Calculated properties

r2SCAN meta-GGA predicts that Mg₂GaSbN₄ (No. 31) (temperature: 300) has a κL,c(300 K) from DFT (r2SCAN) + phonon BTE of 62.62 W m⁻¹ K⁻¹. r2SCAN+rVV10 predicts that PbHgSe2 (P3m1) has a formation energy from the elements of -0.41 eV atom⁻¹. perturbation theory (r2SCAN) predicts that Tl₂SiTe₂Se (No. 14) (temperature: 600, bands: hse06, carriers: electrons, doping: 19) has a clamped-ion permittivity ε∞ used for AMSET transport calculations of 10.6. r2SCAN meta-GGA predicts that Al₂CrO₆ (No. 136) has a largest atom-resolved magnetic moment of 0.85 μB, a magnetization of 0.00 T, a spin polarization ratio at the Fermi energy (absolute value) of 98 % and an energy change from FM to the most stable non-FM ordering of 24 meV per magnetic atom. first-order quasi-harmonic phonons in HSE06 (with r2SCAN's k-mesh correction) gives delafossite CuAlO2 (R-3m) a maximum linear thermal expansion coefficient over all directions at 300 K (HSE06) of 8.1 ppm/K. r2SCAN meta-GGA predicts that TiBeGe (P63/mmc) has a r2SCAN square-wire resistivity ρ (w = 8 nm, T = 300 K) of 45.2 micro-ohm cm. r2SCAN meta-GGA gives Cu₈Al (No. 139) a formation energy from the elements of -0.09 eV atom⁻¹. r2SCAN meta-GGA predicts that Ca₂Tm₅S₈ (No. 139) has an energy width ΔE of the transparent range above the lowest plasmon resonance of 0.00 eV, an energy width of the hyperbolic regime of 0.00 eV, a CIELAB chroma of 28, a CIE L* of 31, an a* of 28 and a CIELAB yellow-blue coordinate b* of -3. r2SCAN meta-GGA predicts that Ge₄SiO₄TeSe₅ (No. 5) has a shear elastic modulus of 10 GPa and a modulus of elasticity in tension of 24 GPa. r2SCAN meta-GGA predicts that LuGaO₃ (No. 185) has a volumetric mass density of 8.24 g cm⁻³, a formation energy ΔEcp relative to the most competing phases of 12 meV/atom and a cohesive energy per atom of 6.13 eV atom⁻¹. In experiments on LuGaO3 (phase not stated), the density is 8.8 g/cm³. r2SCAN+rVV10 predicts that HfRhBi (F-43m) has an atomic volume of 21.4 A^3/atom. G0W0 from r2SCAN (with r2SCAN's spin-orbit coupling added) predicts that BaGe₂Te₃Se₂ (No. 227) has a smallest direct bandgap in single-shot GW (G₀W₀) with spin–orbit effects of 1.52 eV and a theoretical ΔEg (direct minus fundamental, SOC-corrected G0W0) of 0.02 eV. r2SCAN meta-GGA gives Cs₆Ni₃As₂P₄ (No. 63) a shear elastic modulus of 11 GPa and a modulus of elasticity in tension of 28 GPa. Boltzmann equation in r2SCAN predicts that AlTiTaO₆ (No. 102) (temperature: 300) has an average frequency-normalised phonon linewidth at 300 K (Boltzmann transport, r2SCAN) of 9.14 %. r2SCAN meta-GGA predicts that KIrO₂ (No. 194) (temperature: 300) has a κL,c(300 K) from DFT (r2SCAN) + phonon BTE of 5.78 W m⁻¹ K⁻¹. Eliashberg theory (on r2SCAN's linear response, with PBEsol's spin-orbit correction) predicts that YHf₂N₃ (No. 139) (spin-orbit: if heavy) has a Tc (isotropic Migdal–Eliashberg) of 6.4 K, a superconducting transition temperature from anisotropic Eliashberg theory in r2SCAN, including any correction for spin-orbit coupling of 6.5 K, a λe-ph of 0.69, an ω_log (r2SCAN, with any SOC correction) of 25.3 meV, an electronic heat capacity coefficient calculated with r2SCAN, after any correction for spin-orbit interaction of 5.50 mJ/(mol K²) and a London magnetic penetration depth of the defect-free crystal of 38 nm.